Task: estimate the r²SCAN with HSE06's shift result for a-Ge34S55Te11 (remark: a learned potential made the glass; this method failed a lab check: Tauc gap, between like materials).
Answer: calculated Tauc gap 1.710 eV

Task: estimate the r²SCAN+rVV10 result for a-As32In5Se63 (remark: a learned potential made the glass; this method failed its lab check; its conductivities tend to be low).
Answer: κ_AF(100 K) 0.137 W/m·K, κ_AF(150 K) 0.145 W/m·K, κ_AF(200 K) 0.149 W/m·K, κ_AF(250 K) 0.151 W/m·K, κ_AF(400 K) 0.153 W/m·K and κ_AF(500 K) 0.153 W/m·K

Q: What does r²SCAN give for Ta on Hf's site in amorphous La2Hf2O7 (mean over sites, Fermi level at the valence band's top, against bcc Ta and hcp Hf) (remark: the same calculation in HSE06 failed its lab check; a learned potential made the glass)?
A: The formation energy in charge state +1 is -0.61 eV, the formation energy in charge state 0 is 3.02 eV and the formation energy in charge state -1 is 6.67 eV.

Q: What does r²SCAN give for amorphous Co73Y19Hf8 alloy (remark: a learned potential made the glass; this method failed its lab check)?
A: The phonon thermal conductivity at 300 K is 0.59 W/m·K.